Relaxed structures from a DFT study of a free-standing (100) film of 6 cation layers cut from polar orthorhombic (Pca21) Hf0.5Zr0.5O2; polar axis c, Hf and Zr in alternate planes, 1×2 cell, bare, doped with 1 Y for Hf and 1 interstitial H per 51 Å² cell

They can include metastable forms, forms that only their symmetry keeps from distorting, and reference structures, such as a clean host or a free molecule. Many lattices were held, and may come from another functional. Learned potentials proposed many of the starting structures, and made any amorphous part.

A film (1 H, 11 Hf, 48 O, 1 Y and 12 Zr atoms), relaxed in r2SCAN+rVV10:
73
Lattice="5.0387 0 0 0 10.1229 0 0 0 30.4" pbc="T T F"
O 2.479 2.345 7.005
O 2.483 7.412 7.003
O 5.022 -0.001 7.165
O 5.024 5.064 7.156
Zr 1.279 3.657 7.898
Zr 1.282 8.718 7.902
Hf 3.723 1.178 8.12
Hf 3.726 6.24 8.115
O 4.827 2.72 8.783
O 4.831 7.779 8.789
O 2.407 4.916 9.035
O 2.405 9.977 9.045
O 2.419 2.376 9.609
O 2.422 7.439 9.605
O 4.799 0.273 9.889
O 4.803 5.33 9.878
Zr 3.73 3.659 10.527
Zr 3.73 8.719 10.531
Hf 1.327 1.131 10.824
Hf 1.326 6.193 10.815
O 0.305 2.838 11.417
O 0.305 7.9 11.423
O 2.669 4.925 11.803
O 2.67 9.985 11.819
O 2.675 2.379 12.196
O 2.679 7.443 12.188
O 0.286 5.394 12.544
O 0.286 0.335 12.56
Zr 1.323 3.642 13.169
Zr 1.328 8.704 13.173
Hf 3.692 1.106 13.48
Hf 3.701 6.172 13.467
O 4.717 2.849 14.047
O 4.727 7.912 14.061
O 2.363 4.914 14.471
O 2.352 9.974 14.504
O 2.348 2.361 14.825
O 2.361 7.431 14.807
O 4.744 0.331 15.2
O 4.756 5.377 15.174
Zr 3.722 3.629 15.803
Zr 3.722 8.698 15.822
Hf 1.335 1.079 16.133
Hf 1.34 6.154 16.093
O 0.31 2.811 16.713
O 0.294 7.858 16.724
O 2.685 4.913 17.075
O 2.676 9.966 17.141
O 2.704 2.361 17.491
O 2.689 7.43 17.452
O 0.244 0.239 17.82
O 0.28 5.315 17.791
Zr 1.337 3.638 18.436
Zr 1.334 8.682 18.5
Hf 3.728 6.175 18.706
Hf 3.685 1.04 18.776
O 4.981 2.568 19.484
O 4.897 7.701 19.465
O 2.439 4.896 19.638
O 2.294 10.011 19.745
O 2.442 7.385 20.119
O 2.496 2.42 20.185
O 4.836 5.17 20.393
O 4.717 0.182 20.465
Zr 1.056 1.366 21.146
Zr 3.659 3.785 21.204
Hf 1.269 6.193 21.225
Y 3.734 8.663 21.329
O 4.984 2.622 22.198
O 2.465 4.97 22.267
O 0.28 7.505 22.255
O 2.254 0.164 22.441
H 2.159 0.213 23.397

A film (1 H, 11 Hf, 48 O, 1 Y and 12 Zr atoms), relaxed in r2SCAN+rVV10:
73
Lattice="5.0387 0 0 0 10.1229 0 0 0 29.7" pbc="T T F"
O 2.489 2.389 7.012
O 2.488 7.448 7.01
O 5.032 0.044 7.169
O 5.031 5.104 7.17
Zr 1.289 3.697 7.909
Zr 1.289 8.758 7.907
Hf 3.733 1.219 8.126
Hf 3.732 6.28 8.126
O 4.836 2.761 8.793
O 4.835 7.823 8.789
O 2.415 10.017 9.048
O 2.414 4.956 9.052
O 2.429 2.416 9.614
O 2.428 7.477 9.612
O 4.808 0.313 9.893
O 4.807 5.375 9.895
Zr 3.738 3.697 10.536
Zr 3.738 8.759 10.534
Hf 1.337 1.17 10.828
Hf 1.337 6.231 10.829
O 0.316 2.88 11.424
O 0.317 7.942 11.42
O 2.68 4.959 11.824
O 2.679 10.021 11.819
O 2.687 2.415 12.196
O 2.687 7.475 12.196
O 0.299 0.377 12.565
O 0.298 5.439 12.567
Zr 1.333 3.676 13.178
Zr 1.333 8.737 13.176
Hf 3.706 1.145 13.483
Hf 3.702 6.204 13.484
O 4.717 7.959 14.045
O 4.722 2.897 14.054
O 2.359 4.947 14.506
O 2.364 10.008 14.495
O 2.358 2.399 14.814
O 2.355 7.456 14.816
O 4.751 0.372 15.21
O 4.747 5.437 15.211
Zr 3.721 3.669 15.82
Zr 3.721 8.726 15.808
Hf 1.354 1.126 16.12
Hf 1.352 6.175 16.13
O 0.32 2.866 16.704
O 0.335 7.937 16.688
O 2.696 4.937 17.135
O 2.701 10 17.112
O 2.696 2.389 17.464
O 2.703 7.444 17.477
O 0.288 5.396 17.849
O 0.31 0.333 17.856
Zr 1.336 8.709 18.433
Zr 1.323 3.652 18.485
Hf 3.729 1.152 18.745
Hf 3.708 6.168 18.782
O 4.826 2.767 19.418
O 4.821 7.866 19.397
O 2.347 4.94 19.723
O 2.407 9.976 19.687
O 2.408 2.323 20.151
O 2.444 7.453 20.23
O 4.775 0.268 20.537
O 4.731 5.366 20.492
Hf 1.402 0.995 21.244
Zr 3.756 8.75 21.185
Y 3.642 3.736 21.279
Zr 1.22 6.242 21.342
O 0.02 7.668 22.186
O 0.449 2.549 22.301
O 2.53 9.94 22.306
O 2.115 4.891 22.417
H 0.986 3.27 22.69

A film (1 H, 11 Hf, 48 O, 1 Y and 12 Zr atoms), relaxed in r2SCAN+rVV10:
73
Lattice="5.0387 0 0 0 10.1229 0 0 0 30.4" pbc="T T F"
O 2.483 2.401 6.997
O 2.484 7.466 6.998
O 5.026 0.056 7.158
O 5.027 5.119 7.154
Zr 1.284 3.711 7.892
Zr 1.284 8.772 7.896
Hf 3.726 1.233 8.113
Hf 3.728 6.294 8.112
O 4.828 2.777 8.775
O 4.83 7.837 8.78
O 2.409 4.97 9.033
O 2.407 10.032 9.039
O 2.421 2.431 9.599
O 2.422 7.492 9.6
O 4.8 0.329 9.884
O 4.802 5.389 9.878
Zr 3.732 3.712 10.521
Zr 3.732 8.774 10.524
Hf 1.332 1.184 10.815
Hf 1.328 6.247 10.814
O 0.311 2.894 11.407
O 0.309 7.958 11.412
O 2.671 4.976 11.804
O 2.675 10.037 11.812
O 2.682 2.43 12.182
O 2.679 7.493 12.185
O 0.288 5.453 12.547
O 0.294 0.393 12.555
Zr 1.327 3.694 13.161
Zr 1.327 8.754 13.167
Hf 3.697 1.16 13.471
Hf 3.696 6.22 13.469
O 4.716 2.91 14.037
O 4.717 7.971 14.043
O 2.354 4.963 14.481
O 2.355 10.024 14.494
O 2.353 2.414 14.799
O 2.354 7.476 14.81
O 4.742 0.385 15.198
O 4.744 5.447 15.184
Zr 3.718 3.68 15.8
Zr 3.721 8.743 15.807
Hf 1.351 1.133 16.107
Hf 1.332 6.203 16.113
O 0.322 2.871 16.68
O 0.312 7.945 16.701
O 2.683 4.954 17.095
O 2.689 10.013 17.13
O 2.702 2.392 17.452
O 2.682 7.476 17.479
O 0.292 0.356 17.834
O 0.265 5.36 17.797
Zr 1.312 3.628 18.445
Zr 1.347 8.788 18.472
Hf 3.698 6.161 18.698
Hf 3.704 1.135 18.79
O 4.808 2.771 19.425
O 4.884 7.757 19.386
O 2.314 4.983 19.641
O 2.447 9.959 19.755
O 2.388 2.434 20.138
O 2.476 7.426 20.203
O 4.826 0.149 20.427
O 4.733 5.289 20.448
Zr 3.869 8.667 21.074
Zr 3.634 3.747 21.161
Hf 1.269 6.175 21.226
Y 1.216 1.236 21.481
O 0.13 7.607 22.128
O 4.723 2.567 22.247
O 2.334 4.904 22.263
O 2.604 9.747 22.48
H 2.564 9.482 23.403

A film (1 H, 11 Hf, 48 O, 1 Y and 12 Zr atoms), relaxed in r2SCAN+rVV10:
73
Lattice="5.0387 0 0 0 10.1229 0 0 0 29.8" pbc="T T F"
O 4.865 0.967 7.025
O 4.866 6.032 7.017
O 2.346 3.287 7.241
O 2.348 8.353 7.237
Zr 1.112 4.79 7.895
Zr 1.113 9.85 7.902
Hf 3.662 2.118 8.181
Hf 3.663 7.181 8.176
O 4.904 3.571 8.763
O 4.907 8.63 8.77
O 2.547 0.591 9.097
O 2.548 5.654 9.088
O 0.048 6.011 9.642
O 0.047 0.948 9.653
O 2.752 2.967 9.997
O 2.747 8.033 9.99
Zr 3.981 4.524 10.548
Zr 3.979 9.583 10.555
Hf 1.471 1.733 10.918
Hf 1.469 6.797 10.91
O 0.244 3.276 11.424
O 0.237 8.332 11.433
O 2.539 0.201 11.882
O 2.536 5.265 11.869
O 0 0.617 12.284
O 5.037 5.682 12.27
O 2.327 2.582 12.703
O 2.334 7.651 12.689
Zr 1.076 4.139 13.216
Zr 1.075 9.195 13.227
Hf 3.591 1.316 13.615
Hf 3.594 6.387 13.603
O 4.817 2.879 14.092
O 4.826 7.935 14.112
O 2.526 4.861 14.569
O 2.516 9.918 14.59
O 0.019 0.218 14.947
O 0.029 5.29 14.93
O 2.738 2.176 15.391
O 2.725 7.252 15.36
Zr 3.987 3.735 15.883
Zr 3.983 8.786 15.911
Hf 1.475 0.901 16.291
Hf 1.481 5.981 16.282
O 0.232 2.456 16.776
O 0.224 7.517 16.811
O 2.561 4.471 17.224
O 2.543 9.52 17.263
O 0.027 4.862 17.609
O 5.034 9.947 17.636
O 2.391 6.887 18.017
O 2.309 1.762 18.084
Zr 1.041 3.271 18.57
Zr 1.085 8.4 18.603
Hf 3.626 5.611 18.901
Hf 3.6 0.501 19.006
O 4.774 2.099 19.532
O 5.013 6.998 19.533
O 2.447 4.159 19.816
O 2.516 9.124 19.911
O 5.022 9.516 20.313
O 4.938 4.491 20.39
O 2.773 6.515 20.687
O 2.681 1.466 20.784
Zr 3.697 3.056 21.268
Zr 3.962 8.009 21.318
Hf 1.332 5.45 21.434
Y 1.438 0.13 21.785
O 0.326 6.916 22.298
O 0.183 2.115 22.439
O 2.364 4.07 22.446
O 3.047 9.135 22.61
H 0.857 2.732 22.783

A film (1 H, 11 Hf, 48 O, 1 Y and 12 Zr atoms), relaxed in r2SCAN+rVV10:
73
Lattice="5.0387 0 0 0 10.1229 0 0 0 30.2" pbc="T T F"
O 2.49 2.343 7.007
O 2.489 7.407 7.004
O 5.029 5.054 7.148
O 5.029 10.114 7.155
Zr 1.287 3.655 7.896
Zr 1.287 8.714 7.901
Hf 3.736 1.172 8.116
Hf 3.735 6.233 8.11
O 4.847 2.706 8.788
O 4.843 7.767 8.791
O 2.418 4.912 9.029
O 2.418 9.972 9.035
O 2.439 2.369 9.616
O 2.43 7.434 9.609
O 4.819 0.253 9.875
O 4.818 5.313 9.865
Zr 3.746 3.653 10.53
Zr 3.736 8.716 10.531
Hf 1.334 1.125 10.817
Hf 1.331 6.186 10.809
O 0.307 2.817 11.428
O 0.294 7.872 11.437
O 2.671 4.92 11.791
O 2.671 9.979 11.803
O 2.686 2.375 12.214
O 2.676 7.438 12.198
O 0.28 0.304 12.537
O 0.278 5.365 12.528
Zr 1.337 3.644 13.177
Zr 1.318 8.691 13.177
Hf 3.715 1.096 13.476
Hf 3.707 6.162 13.464
O 4.782 2.791 14.084
O 4.739 7.871 14.099
O 2.384 4.907 14.462
O 2.37 9.971 14.47
O 2.336 7.428 14.817
O 2.405 2.359 14.859
O 4.785 5.333 15.143
O 4.786 0.254 15.17
Zr 3.775 3.632 15.833
Zr 3.691 8.682 15.832
Hf 1.346 1.07 16.086
Hf 1.331 6.133 16.117
O 0.3 2.702 16.763
O 0.107 7.705 16.872
O 2.68 4.889 17.052
O 2.669 9.994 17.098
O 2.531 7.484 17.429
O 2.762 2.382 17.544
O 0.309 5.156 17.736
O 0.21 0.152 17.766
Zr 1.384 3.644 18.445
Zr 1.305 8.713 18.473
Y 3.773 6.226 18.703
Hf 3.805 1.128 18.763
O 0.209 2.402 19.516
O 0.063 7.689 19.698
O 2.35 10.092 19.658
O 2.316 4.912 19.802
O 2.525 7.539 20.347
O 2.733 2.392 20.372
O 4.789 0.107 20.488
O 4.807 5.146 20.578
Hf 1.308 1.163 21.106
Zr 3.421 4.031 21.341
Hf 1.091 6.447 21.269
Zr 3.688 8.828 21.352
O 0.097 2.597 22.246
O 4.959 7.641 22.346
O 2.374 10.09 22.281
O 2.258 5.196 22.402
H 0.249 2.662 23.196

A film (1 H, 11 Hf, 48 O, 1 Y and 12 Zr atoms), relaxed in r2SCAN+rVV10:
73
Lattice="5.0387 0 0 0 10.1229 0 0 0 30.2" pbc="T T F"
O 2.494 2.384 7.013
O 2.494 7.447 7.01
O 5.037 0.038 7.169
O 5.036 5.098 7.166
Zr 1.294 3.694 7.907
Zr 1.295 8.755 7.908
Hf 3.739 1.215 8.127
Hf 3.737 6.276 8.123
O 4.843 2.756 8.793
O 4.843 7.816 8.79
O 2.419 4.952 9.047
O 2.42 10.014 9.05
O 2.437 2.412 9.618
O 2.434 7.474 9.612
O 4.816 0.306 9.893
O 4.813 5.368 9.89
Zr 3.746 3.693 10.538
Zr 3.744 8.755 10.536
Hf 1.345 1.163 10.828
Hf 1.341 6.228 10.823
O 0.323 2.873 11.424
O 0.319 7.934 11.423
O 2.681 4.955 11.815
O 2.685 10.015 11.822
O 2.695 2.407 12.206
O 2.687 7.471 12.194
O 0.302 0.371 12.562
O 0.297 5.426 12.56
Zr 1.337 3.671 13.175
Zr 1.337 8.736 13.18
Hf 3.719 1.137 13.493
Hf 3.708 6.204 13.474
O 4.723 7.948 14.045
O 4.733 2.886 14.061
O 2.367 4.949 14.489
O 2.374 10.007 14.499
O 2.365 2.404 14.831
O 2.352 7.455 14.809
O 4.777 0.349 15.209
O 4.751 5.43 15.212
Zr 3.715 3.687 15.809
Zr 3.731 8.7 15.824
Hf 1.373 1.107 16.119
Hf 1.355 6.197 16.126
O 0.293 2.863 16.724
O 0.307 7.892 16.71
O 2.639 4.894 17.124
O 2.754 10.017 17.115
O 2.661 2.397 17.506
O 2.767 7.39 17.46
O 0.348 0.452 17.857
O 0.264 5.353 17.855
Zr 1.271 3.641 18.457
Y 1.342 8.729 18.555
Zr 3.766 1.152 18.707
Hf 3.717 6.171 18.758
O 4.755 2.785 19.487
O 4.87 7.596 19.626
O 2.392 4.91 19.714
O 2.606 10.031 19.84
O 2.328 2.407 20.295
O 2.479 7.418 20.365
O 5.034 -0.001 20.514
O 4.801 5.167 20.538
Zr 3.58 3.766 21.16
Hf 1.505 0.898 21.315
Hf 1.228 6.206 21.325
Zr 3.861 8.65 21.272
O 0.007 2.381 22.228
O 2.379 4.881 22.318
O 0.089 7.509 22.317
O 2.632 9.892 22.421
H 0.015 2.448 23.19

A film (1 H, 11 Hf, 48 O, 1 Y and 12 Zr atoms), relaxed in r2SCAN+rVV10:
73
Lattice="5.0387 0 0 0 10.1229 0 0 0 30.3" pbc="T T F"
O 2.463 2.356 7.009
O 2.46 7.417 7.012
O 5.004 0.009 7.167
O 5.003 5.071 7.169
Zr 1.262 3.663 7.906
Zr 1.26 8.725 7.908
Hf 3.706 1.186 8.123
Hf 3.704 6.247 8.125
O 4.809 2.728 8.792
O 4.807 7.789 8.792
O 2.384 4.923 9.047
O 2.386 9.985 9.046
O 2.401 2.384 9.612
O 2.398 7.446 9.615
O 4.781 0.279 9.89
O 4.777 5.342 9.894
Zr 3.71 3.665 10.536
Zr 3.707 8.729 10.535
Hf 1.309 1.139 10.825
Hf 1.303 6.202 10.828
O 0.289 2.848 11.423
O 0.28 7.908 11.427
O 2.646 4.93 11.818
O 2.649 9.991 11.818
O 2.662 2.384 12.198
O 2.647 7.447 12.202
O 0.267 0.345 12.557
O 0.261 5.402 12.565
Zr 1.308 3.648 13.176
Zr 1.298 8.712 13.182
Hf 3.682 1.112 13.486
Hf 3.669 6.177 13.478
O 4.703 2.86 14.059
O 4.686 7.921 14.05
O 2.331 4.924 14.497
O 2.338 9.982 14.493
O 2.339 2.381 14.817
O 2.314 7.429 14.825
O 4.739 0.318 15.196
O 4.715 5.412 15.214
Zr 3.692 3.662 15.81
Zr 3.698 8.67 15.825
Hf 1.331 1.09 16.098
Hf 1.309 6.175 16.144
O 0.273 2.841 16.703
O 0.274 7.871 16.723
O 2.6 4.872 17.14
O 2.711 9.994 17.105
O 2.637 2.377 17.479
O 2.744 7.369 17.492
O 0.305 0.421 17.824
O 0.192 5.302 17.85
Zr 1.277 3.639 18.451
Y 1.306 8.726 18.564
Zr 3.709 1.099 18.668
Hf 3.648 6.11 18.792
O 4.723 2.752 19.435
O 2.268 4.934 19.739
O 4.969 7.434 19.683
O 2.586 10.012 19.833
O 2.306 2.379 20.267
O 2.519 7.43 20.349
O 5.032 10.048 20.436
O 4.691 5.099 20.584
Zr 3.766 3.493 21.164
Hf 1.067 6.325 21.17
Hf 1.37 0.965 21.34
Zr 3.767 8.73 21.299
O 5.016 2.302 22.127
O 2.285 4.897 22.331
O 0.027 7.551 22.323
O 2.55 9.925 22.413
H 2.216 4.868 23.291

A film (1 H, 11 Hf, 48 O, 1 Y and 12 Zr atoms), relaxed in r2SCAN+rVV10:
73
Lattice="5.0387 0 0 0 10.1229 0 0 0 29.5" pbc="T T F"
O 2.502 2.344 7.013
O 2.505 7.407 7.019
O 0.01 5.064 7.179
O 0.008 10.122 7.179
Zr 1.306 3.652 7.913
Zr 1.305 8.715 7.915
Hf 3.745 1.176 8.13
Hf 3.749 6.238 8.134
O 4.847 2.721 8.791
O 4.85 7.783 8.799
O 2.428 4.915 9.057
O 2.425 9.977 9.059
O 2.439 2.377 9.61
O 2.444 7.438 9.621
O 4.817 0.277 9.903
O 4.821 5.338 9.903
Zr 3.752 3.655 10.538
Zr 3.756 8.716 10.543
Hf 1.353 1.13 10.83
Hf 1.355 6.19 10.835
O 0.337 2.845 11.419
O 0.34 7.908 11.427
O 2.699 4.92 11.829
O 2.697 9.981 11.83
O 2.703 2.375 12.187
O 2.71 7.436 12.206
O 0.318 0.342 12.574
O 0.319 5.408 12.572
Zr 1.353 3.641 13.179
Zr 1.354 8.7 13.179
Hf 3.716 1.11 13.479
Hf 3.726 6.163 13.498
O 4.723 2.871 14.03
O 4.739 7.926 14.057
O 2.381 4.912 14.509
O 2.374 9.974 14.512
O 2.361 2.359 14.794
O 2.38 7.428 14.828
O 4.751 0.351 15.221
O 4.78 5.402 15.221
Zr 3.744 3.612 15.816
Zr 3.74 8.702 15.807
Hf 1.37 1.101 16.123
Hf 1.379 6.151 16.137
O 0.343 2.824 16.664
O 0.352 7.943 16.701
O 2.766 4.925 17.134
O 2.683 9.927 17.158
O 2.788 2.286 17.428
O 2.7 7.427 17.506
O 0.299 0.295 17.864
O 0.345 5.512 17.874
Y 1.396 3.657 18.499
Zr 1.319 8.671 18.472
Hf 3.687 1.007 18.72
Zr 3.746 6.168 18.774
O 4.676 2.708 19.424
O 4.784 7.842 19.445
O 2.341 10.002 19.758
O 2.463 4.985 19.878
O 2.372 7.49 20.281
O 2.374 2.38 20.411
H 4.969 2.529 20.377
O 4.801 0.176 20.513
O 4.85 5.178 20.567
Zr 3.734 8.741 21.239
Hf 1.346 0.983 21.386
Zr 3.535 3.845 21.36
Hf 1.257 6.218 21.375
O 5.031 2.508 21.947
O 0.006 7.58 22.181
O 2.495 9.877 22.394
O 2.394 5.025 22.487

A film (1 H, 11 Hf, 48 O, 1 Y and 12 Zr atoms), relaxed in r2SCAN+rVV10:
73
Lattice="5.0387 0 0 0 10.1229 0 0 0 29.4" pbc="T T F"
O 2.515 2.349 6.98
O 2.518 7.414 6.984
O 0.021 0.006 7.148
O 0.024 5.071 7.145
Zr 1.318 3.658 7.879
Zr 1.318 8.72 7.881
Hf 3.757 1.183 8.099
Hf 3.761 6.245 8.1
O 4.858 2.729 8.758
O 4.861 7.79 8.767
O 2.44 4.92 9.021
O 2.436 9.982 9.026
O 2.45 2.381 9.579
O 2.454 7.443 9.585
O 4.826 0.286 9.874
O 4.831 5.345 9.87
Zr 3.761 3.663 10.504
Zr 3.763 8.724 10.51
Hf 1.361 1.139 10.801
Hf 1.363 6.2 10.802
O 0.349 2.858 11.385
O 0.348 7.917 11.394
O 2.708 4.929 11.796
O 2.704 9.989 11.801
O 2.714 2.384 12.156
O 2.717 7.445 12.168
O 0.326 0.355 12.546
O 0.33 5.42 12.54
Zr 1.362 3.65 13.143
Zr 1.363 8.71 13.148
Hf 3.72 1.114 13.452
Hf 3.735 6.178 13.462
O 4.731 2.88 13.993
O 4.735 7.95 14.016
O 2.392 4.921 14.476
O 2.375 9.984 14.487
O 2.364 2.369 14.764
O 2.381 7.434 14.786
O 4.752 0.376 15.202
O 4.788 5.421 15.186
Zr 3.753 3.626 15.761
Zr 3.742 8.709 15.772
Hf 1.365 1.13 16.11
Hf 1.397 6.151 16.11
O 0.361 2.875 16.642
O 0.358 7.953 16.649
O 2.794 4.92 17.112
O 2.688 9.94 17.135
O 2.8 2.296 17.419
O 2.705 7.43 17.45
O 0.309 0.326 17.844
O 0.376 5.542 17.856
Zr 1.322 8.671 18.436
Y 1.427 3.69 18.526
H 4.073 3.258 18.551
Hf 3.664 0.947 18.716
Zr 3.773 6.219 18.747
O 4.549 2.827 19.282
O 4.733 7.945 19.369
O 2.309 9.969 19.73
O 2.57 4.99 19.829
O 2.371 7.472 20.252
O 2.356 2.368 20.359
O 4.749 0.25 20.488
O 4.979 5.132 20.505
Zr 3.72 8.757 21.216
Zr 3.698 3.735 21.294
Hf 1.29 1.047 21.384
Hf 1.352 6.149 21.381
O 0.026 2.494 22.079
O 0.015 7.543 22.079
O 2.468 9.901 22.346
O 2.523 4.932 22.42

A film (1 H, 11 Hf, 48 O, 1 Y and 12 Zr atoms), relaxed in r2SCAN+rVV10:
73
Lattice="5.0387 0 0 0 10.1229 0 0 0 29.5" pbc="T T F"
O 2.409 7.09 7.012
O 2.622 2.297 7.112
O 0.09 10.048 7.144
O 4.987 4.809 7.332
Zr 1.265 8.504 7.842
Zr 1.333 3.475 8.04
Hf 3.83 1.024 8.167
Hf 3.698 6.061 8.203
O 4.702 7.689 8.716
O 2.553 9.724 8.795
O 4.995 2.48 9.069
O 2.357 4.774 9.236
O 2.221 7.328 9.601
O 2.526 2.195 9.712
O 4.873 0.052 9.916
O 4.727 5.306 10.035
Zr 3.534 8.647 10.473
Zr 3.69 3.583 10.678
H 0.858 8.492 10.806
Hf 1.144 1.24 10.91
Hf 1.35 6.024 10.953
O 0.305 7.912 11.357
O 0.33 3.013 11.6
O 2.441 9.919 11.572
O 2.689 4.832 11.982
O 2.756 7.361 12.146
O 2.645 2.332 12.351
O 0.173 0.494 12.61
O 0.344 5.538 12.731
Y 1.364 8.792 13.329
Zr 1.394 3.7 13.387
Hf 3.708 6.264 13.644
Zr 3.775 1.253 13.733
O 4.743 2.999 14.25
O 4.596 8.006 14.165
O 2.449 0 14.701
O 2.372 5.003 14.667
O 2.378 2.507 15.041
O 2.356 7.477 15.01
O 4.869 0.371 15.372
O 4.762 5.494 15.38
Zr 3.76 3.766 16.044
Zr 3.741 8.761 15.96
Hf 1.416 1.164 16.328
Hf 1.358 6.236 16.309
O 0.33 2.89 16.89
O 0.329 7.971 16.874
O 2.681 4.984 17.313
O 2.75 10.036 17.313
O 2.699 2.426 17.714
O 2.682 7.478 17.696
O 0.335 0.369 18.025
O 0.263 5.387 18.001
Zr 1.318 3.697 18.67
Zr 1.33 8.769 18.662
Hf 3.747 1.135 18.949
Hf 3.726 6.21 18.954
O 4.833 2.772 19.591
O 4.842 7.832 19.575
O 2.41 4.954 19.889
O 2.431 10.007 19.894
O 2.463 2.384 20.464
O 2.469 7.445 20.463
O 4.867 0.176 20.647
O 4.853 5.242 20.649
Zr 3.776 3.701 21.411
Zr 3.778 8.766 21.41
Hf 1.336 1.103 21.521
Hf 1.331 6.164 21.516
O 0.073 2.505 22.302
O 0.077 7.572 22.297
O 2.51 4.906 22.484
O 2.521 9.971 22.488

A film (1 H, 11 Hf, 48 O, 1 Y and 12 Zr atoms), relaxed in r2SCAN+rVV10:
73
Lattice="5.0387 0 0 0 10.1229 0 0 0 29.5" pbc="T T F"
O 2.506 2.423 7.017
O 2.497 7.475 7.012
O 0.01 0.077 7.175
O 0.004 5.132 7.171
Zr 1.301 3.728 7.912
Zr 1.3 8.785 7.911
Hf 3.747 1.251 8.129
Hf 3.743 6.309 8.126
O 4.852 2.79 8.804
O 4.84 7.856 8.793
O 2.428 4.984 9.048
O 2.433 10.045 9.041
O 2.444 2.442 9.621
O 2.427 7.511 9.615
O 4.825 0.345 9.902
O 4.82 5.403 9.89
Zr 3.755 3.727 10.54
Zr 3.735 8.801 10.533
Hf 1.342 1.212 10.841
Hf 1.336 6.267 10.83
O 0.346 2.929 11.435
O 0.295 7.961 11.433
O 2.694 5.007 11.81
O 2.675 10.061 11.816
O 2.73 2.458 12.206
O 2.677 7.525 12.197
O 0.296 0.419 12.589
O 0.303 5.469 12.572
Zr 1.382 3.717 13.173
Zr 1.329 8.784 13.183
Hf 3.71 1.177 13.531
Hf 3.724 6.29 13.46
O 4.839 2.887 14.104
O 4.727 8.005 14.073
O 2.371 5.046 14.487
O 2.348 10.021 14.485
O 2.454 2.519 14.818
O 2.358 7.509 14.845
O 4.763 5.518 15.209
O 4.606 0.394 15.288
Zr 3.77 3.79 15.759
Zr 3.702 8.786 15.846
Hf 1.392 6.21 16.124
Y 1.355 1.19 16.166
O 0.354 8.027 16.737
O 0.162 3.001 16.87
O 2.652 4.862 17.157
O 2.75 9.89 17.371
O 2.678 7.329 17.529
O 2.435 2.303 17.933
O 0.3 5.528 17.868
O 0.246 0.31 18.118
Zr 1.322 8.521 18.55
Zr 1.113 3.736 18.594
H 0.823 0.871 18.664
Hf 3.67 6.086 18.817
Hf 3.506 1.025 19.029
O 4.708 7.779 19.46
O 4.849 2.526 19.583
O 2.469 4.751 19.796
O 2.155 9.874 19.898
O 2.355 7.28 20.27
O 4.943 4.991 20.405
O 2.528 2.116 20.691
O 4.655 0.066 20.764
Zr 3.806 3.524 21.375
Hf 1.321 5.964 21.39
Zr 3.687 8.556 21.351
Hf 1.241 0.88 21.593
O 5.019 7.294 22.157
O 0.089 2.401 22.345
O 2.567 4.817 22.391
O 2.364 9.632 22.488

A film (1 H, 11 Hf, 48 O, 1 Y and 12 Zr atoms), relaxed in r2SCAN+rVV10:
73
Lattice="5.0387 0 0 0 10.1229 0 0 0 29.4" pbc="T T F"
O 2.478 2.344 6.996
O 2.49 7.392 7.001
O 5.024 0.003 7.17
O 5.021 5.058 7.181
Zr 1.271 3.636 7.908
Zr 1.282 8.705 7.885
Hf 3.718 1.179 8.118
Hf 3.722 6.23 8.131
O 4.797 2.734 8.81
O 4.835 7.772 8.799
O 2.396 4.905 9.036
O 2.422 9.952 8.997
O 2.371 2.368 9.586
O 2.408 7.431 9.605
O 4.789 0.286 9.911
O 4.782 5.342 9.928
Zr 3.659 3.666 10.528
Zr 3.712 8.728 10.511
Hf 1.29 6.246 10.835
Hf 1.29 1.166 10.858
O 0.168 2.817 11.491
O 0.292 7.944 11.451
O 2.658 4.999 11.833
O 2.669 9.986 11.759
O 2.556 2.496 12.13
O 2.681 7.485 12.209
O 0.287 5.488 12.612
O 0.45 0.374 12.651
Zr 1.295 3.725 13.176
Zr 1.331 8.751 13.185
Y 3.674 1.188 13.429
Hf 3.656 6.208 13.484
O 4.726 3.08 14.143
O 4.66 8.043 14.09
O 2.326 4.943 14.543
O 2.277 9.931 14.708
O 2.31 7.393 14.838
O 2.375 2.424 14.955
O 4.668 5.564 15.292
O 4.728 0.424 15.432
Zr 3.755 3.72 15.86
Zr 3.655 8.572 15.86
H 4.174 0.803 16.133
Hf 1.326 6.161 16.178
Hf 1.513 1.122 16.252
O 0.309 2.817 16.779
O 0.342 7.95 16.762
O 2.653 4.912 17.197
O 2.86 9.983 17.242
O 2.679 7.409 17.543
O 2.699 2.337 17.627
O 0.248 5.331 17.881
O 0.398 0.347 17.969
Zr 1.297 3.629 18.527
Zr 1.309 8.699 18.558
Hf 3.698 6.12 18.833
Hf 3.762 1.061 18.903
O 4.81 7.772 19.442
O 4.836 2.717 19.503
O 2.392 4.86 19.777
O 2.43 9.917 19.812
O 2.449 7.358 20.327
O 2.488 2.281 20.392
O 4.829 5.185 20.53
O 4.865 0.098 20.57
Zr 3.783 3.625 21.31
Zr 3.762 8.678 21.3
Hf 1.344 1.017 21.443
Hf 1.325 6.076 21.396
O 0.085 2.435 22.207
O 0.076 7.492 22.172
O 2.51 4.834 22.375
O 2.521 9.874 22.404
